DFT results

Task: estimate the rev-vdW-DF2 result for I2 O1 S1 [P2_1/m].
Answer: volume 29.4 Å³/atom

Q: What does N12 give for Mn2MoN [R-3m] (remark: not the ground state)?
A: The volume is 10.7 Å³/atom.

Task: estimate the vdW-DF2 result for Ca3 Cu2 Hg2 P4 [P-3m1].
Answer: volume 22.3 Å³/atom

Q: What does PBEsol give for Cr1 O6 Sr2 Ta1 [P4/mbm] (no spin)?
A: The volume is 11.8 Å³/atom.

Task: estimate the r2SCAN+rVV10 result for C1 Se2 [P4_2/mnm] (at 4 GPa, started as P42/mnm).
Answer: volume 22.9 Å³/atom

Q: What does SevenNet-0 (machine-learned potential) give for Cu1 H6 Ir1 Li2 [P-3m1]?
A: The volume is 9.9 Å³/atom.

Task: estimate the HSE06+D3(BJ) result for C1 S2 [C2/c].
Answer: volume 26.3 Å³/atom

Task: estimate the r2SCAN result for Ge2 Pb1 S1 Se2 [Imm2] (at 6 GPa).
Answer: volume 22.1 Å³/atom

Task: estimate the r2SCAN result for Br1 Cl2 I1 Li4 [I-4].
Answer: volume 24.1 Å³/atom

Q: What does MACE-MPA-0 (machine-learned potential) give for InSbS2 [P4/mmm]?
A: The volume is 23.6 Å³/atom.

Q: What does PET-OMat-S (machine-learned potential) give for As1 Br2 Pb4 Sb1 [I-4m2]?
A: The volume is 34.5 Å³/atom.

Q: What does SevenNet-0 (machine-learned potential) give for Al1 La1 O9 Y4 [Cm]?
A: The volume is 14.2 Å³/atom.